Calculated properties

Formula	Symmetry	Case	Functional	Remark	Result
AlN	-	vacancy–sulfur complex (Vac_Al–S_N), charge 0, spin 1, about Cs symmetry, nucleus: S with 3 Al at 2.25 Å, part of the defect, 2.98 Å from the atom with the most spin	HSE06 hybrid DFT	-	quadrupole coupling eQVzz/h of ³³S 2.79 MHz; field-gradient asymmetry η 0.61; net spin on the atom (in its Voronoi cell) 0.086 electrons; net s spin on the atom (in its PAW sphere) 0.011 electrons; net p spin on the atom (in its PAW sphere) 0.054 electrons; net d spin on the atom (in its PAW sphere) 0.003 electrons
gaseous RuOCl2	-	name: dichlorooxoruthenium	binary-encounter-Bethe (BEB) theory on G0W0 levels//ωB97X-D3(BJ)	not checked against measurements; a ground state's spin is unsure	electron-impact ionization rate coefficient (Maxwellian electrons, kT = 2 eV) 2.8e-16 m³/s; electron-impact ionization rate coefficient (Maxwellian electrons, kT = 3 eV) 2.5e-15 m³/s; electron-impact ionization rate coefficient (Maxwellian electrons, kT = 5 eV) 1.7e-14 m³/s; electron-impact ionization rate coefficient (Maxwellian electrons, kT = 10 eV) 9.1e-14 m³/s
YPt2Si2	I4/mmm	-	RPBE	not checked against measurements; the lattice has imaginary phonons at 295 K in one or more functionals	Fermi surface area summed over both spins 26.8 Å⁻²; mean Fermi velocity 5.87 ×10⁵ m/s; density of states at the Fermi level 0.575 states/(eV atom)
MoSi2	No. 139	(001) cleavage through a layer of substitutional B on Si sites, C11b structure, 2.44 B per nm² or 1 per 4 primitive cells of the plane, charge-neutral cell, cleaved between atomic planes 1.33 Å apart, Si-terminated on both sides	PBEsol on rescaled r²SCAN geometries	not checked against measurements; may be of another magnetic state	change in the rigid work of separation per B atom (from the pure crystal's) 0.14 eV; peak traction (in rigid separation, estimated at r2SCAN's peak opening) 36.3 GPa; relative change in the peak traction (from the pure crystal's, estimated at r2SCAN's peak opening) 1.3 %